Computed values

| Compound | Space group | System | Functional | Result |
|---|---|---|---|---|
| BaC2 | P3_121 | - | derived from a search for surface states (r2SCAN) | surface band gap as a percentage of the bulk gap at the semi-local level 92 % |
| Na2YF5 | Cmcm | - | r2SCAN meta-GGA | shear modulus μ 26 GPa; Young's modulus (Y) 67 GPa |
| Y5Ag2Sb2 | Cmce | (201) surface | r2SCAN+rVV10 | surface energy per unit area 1.16 J m⁻² |
| Mg2Si2AsP3 | C2 | - | G0W0@r2SCAN (with r2SCAN's spin-orbit coupling added) | computed G0W0+SOC direct band gap 2.27 eV; computed offset of the smallest direct gap above the band gap in G0W0 with SOC 0.00 eV |
| Al3AsS3 | Cmc2_1 | - | r2SCAN meta-GGA | V/N 22.5 Å³ per atom |
| CoPt2Zn | P4/mmm | (111) surface | r2SCAN meta-GGA | surface energy per unit area 1.55 J m⁻² |
| Ag9Sb8O24 | Pm | element: Ag, temperature: 600, vacancies: 0 | PET-MAD corrected by r2SCAN, by classical dynamics | log Dtr (or upper bound) for Ag in the ideal lattice at T = 600 K -5.30 log₁₀ of cm²/s; Arrhenius activation energy of silver diffusivity in the pristine bulk crystal from MD simulations using a DFT-corrected machine-learning potential 0.07 eV |
| Ag2SiTe3 | Cmc2_1 | - | HSE06 hybrid DFT | enthalpy of formation -0.17 eV per atom |